Calculations on the Ir-Rh-Zn-Al compound IrRhZnAl (F-43m, No. 216) (-1.6% biaxial strain in the (110) plane) with SevenNet-l3i5 (machine-learned potential) yield a frequency of the lowest Γ-point optical mode (negative values denote imaginary frequencies) of 151.4 1/cm.

Calculations on calcium indium aluminum germanide (CaInAlGe2) (P3m1, No. 156) (on the lattice of SrInAlGe2) with MACE-MPA-0 (machine-learned potential) yield a frequency of the lowest Γ-point optical mode (negative values denote imaginary frequencies) of 56.23 1/cm.